Simulation summary

Within r2SCAN meta-GGA, MoW₂Ta₃ (#156) is found to have a density of states within about 0.4 eV of the Fermi level of 0.718 states/eV per atom.

Pb incorporated on the Ga sublattice (PbGa) in GaRhMg₂ (#194) (1/8 substitution) was studied in HSE06 hybrid DFT, where its density of states within about 0.4 eV of the Fermi level equals 0.450 states/eV per atom.

A neutral Se vacancy (site 1 of 3) in HfTaSe3Te (P3m1) (24-atom cell) was studied in r2SCAN+D3(BJ), where its density of states within about 0.4 eV of the Fermi level equals 0.493 states/eV per atom.

A neutral Al vacancy (VAl) (next to 6 Al, 2 Cu and 4 Mo) in Al₁₀CuNiMo₄ (#47) (supercell of 32 atoms) was studied in optPBE-vdW, where its density of states within about 0.4 eV of the Fermi level equals 0.609 states/eV per atom, its spin polarisation near the Fermi level equals -12.63 %, its net spin moment of the cell equals 1.671 μB and its largest spin moment on one atom equals 0.367 μB.

Co incorporated on the Zr sublattice (CoZr) in AlB2-type ZrB₂ (1/8 substitution) was studied in DFT (PBEsol), where its density of states within about 0.4 eV of the Fermi level equals 0.242 states/eV per atom, its spin polarisation near the Fermi level equals -21.06 %, its net spin moment of the cell equals 1.597 μB and its largest spin moment on one atom equals 1.339 μB.

Within DFT (PBEsol), Sn₄P₇N (#146) is found to have a density of states within about 0.4 eV of the Fermi level of 0.257 states/eV per atom.

Co₄AlTa (#216) was studied in DFT (PBEsol), where its density of states within about 0.4 eV of the Fermi level equals 1.282 states/eV per atom.

Within HSE06 hybrid DFT, a neutral interstitial O atom (Oᵢ) in Ga₆N₅As (#8) (supercell of 24 atoms) is found to have a density of states within about 0.4 eV of the Fermi level of 0.014 states/eV per atom.

Hf incorporated on the Ca sublattice (HfCa) in CaSrBa₂ (#8) (1/9 substitution) was studied in DFT (PBEsol) (remark: doubtful: a missing or small moment may come from starting with too little spin, or none), where its density of states within about 0.4 eV of the Fermi level equals 1.534 states/eV per atom.

Within HSE12, a neutral Zr vacancy (site 1 of 3) in Zr2S3 (C2/m) (30-atom cell) is found to have a density of states within about 0.4 eV of the Fermi level of 0.289 states/eV per atom.

Within DFT (PBEsol), Sb incorporated on the Nb sublattice (SbNb) in 1T-NbSe₂ (#164) (1/9 substitution) is found to have a density of states within about 0.4 eV of the Fermi level of 0.495 states/eV per atom.

Ge incorporated on the C sublattice (GeC) in perovskite AlTi₃C (1/8 substitution) was studied in DFT-LDA, where its density of states within about 0.4 eV of the Fermi level equals 0.772 states/eV per atom.

A neutral Se vacancy (VSe) (next to 3 In and 1 Sn) in SnGeIn₄Se₈ (#160) (supercell of 28 atoms) was studied in optB88-vdW, where its density of states within about 0.4 eV of the Fermi level equals 0.125 states/eV per atom.

Within HSE06 hybrid DFT, a neutral Ni vacancy (9-fold site) in Sc3Ni2In4 (P-6) (27-atom cell) is found to have a density of states within about 0.4 eV of the Fermi level of 0.302 states/eV per atom.

Within DFT (PBEsol), Pt incorporated on the Pd sublattice (PtPd) in InPdSr (#62) (1/8 substitution) is found to have a density of states within about 0.4 eV of the Fermi level of 0.521 states/eV per atom.

Within HSE06 hybrid DFT, a neutral Y vacancy (VY) (next to 3 As, 1 P and 2 Se) in Y₈As₄PSe₃ (#166) (supercell of 32 atoms) is found to have a density of states within about 0.4 eV of the Fermi level of 0.167 states/eV per atom.